First-principles data

formula & symmetry & method & remark & bulk elastic modulus [GPa] \\
\hline
Pt$_3$CuAl$_2$ & P3m1 & EAM (force field) & doubtful: it relaxed to a cell whose proportions differ from the given one's by over 8% & 168 \\
RbCoSe$_2$ & I$\bar{4}$m2 & PET-OMat-S (machine-learned potential) & - & 38 \\
Ba2N2Te & C2/m & MACE-MPA-0 (machine-learned potential) & - & 30 \\
LuScGe$_2$O$_7$ & C2 & SevenNet-0+D3(BJ) (machine-learned potential) & - & 133 \\
SrMgAuAg & R3m & DFT-PBEsol & - & 43 \\
Y3Ag2Ga & P4/mmm & PET-OMat-S (machine-learned potential) & - & 64 \\
CsHgInBr6 & P312 & DFT (LDA) & - & 17 \\
In4NP2As & Pmm2 & DFT-PBEsol & - & 74 \\
Ag$_2$SnCl$_6$ & R$\bar{3}$ & PET-MAD-S 1.6 (machine-learned potential) & - & 13 \\
Pb$_2$LaTaO$_6$ & R$\bar{3}$ & DFT-PBEsol & - & 104 \\
Mg$_3$Zn$_2$O$_5$ & R$\bar{3}$m & PET-OMAD-S (machine-learned potential) & - & 174 \\
GaAlB$_2$N$_4$ & Amm2 & PET-OMat-S (machine-learned potential) & - & 248 \\